tetragonal NiAlS2 (space group I-42d)
functional: HSEsol
net spin moment: 0.25 Bohr magnetons per atom